Ti2InN (P63/mmc)
functional: r²SCAN+rVV10
calculated bandgap: 0.00 eV
experiment: band gap 0 eV (Cr2AlC type, a metal, no gap)

wurtzite GaN (P63mc)
functional: r²SCANh
calculated bandgap: 3.04 eV
experiment: band gap 3.44 eV (2H, direct)

WOCl4 (I4)
functional: HSE06
calculated bandgap: 2.57 eV

LaPt3B (P4mm)
functional: r²SCAN+D3(BJ)-ATM
calculated bandgap: 0.00 eV

MgCd2SSe2 (P3m1)
functional: PBE0
calculated bandgap: 1.76 eV

Tl2Ag2SeTe (P-6m2)
functional: GGA-PBEsol
calculated bandgap: 0.00 eV

intermetallic HfAuAl (F-43m), +0.5% (001) biaxial strain
functional: HSE06
calculated bandgap: 0.94 eV

Ag6In (C2/m)
functional: optB86b-vdW
calculated bandgap: 0.00 eV

cesium sodium aluminum chloride (Cs2NaAlCl6) (Fm-3m)
functional: M08-SO
calculated bandgap: 8.11 eV

Rh (Fm-3m)
functional: LDA+SOC
calculated bandgap: 0.00 eV
experiment: band gap 0 eV (a metal, no gap)

RhAsSe (P213), -0.75% (111) biaxial strain
functional: HSE06
calculated bandgap: 1.50 eV

MgAcSiBr (R-3m)
functional: RS-DDH
calculated bandgap: 1.57 eV